Q: What does RPA@r2SCAN give for ScAl3N4 in Amm2 (remark: doubtful: the cell and its end members may not have kept one structure)?
A: The enthalpy of mixing ΔH_mix from the P42/mnm end members AlN and ScN is 77.18 meV atom⁻¹.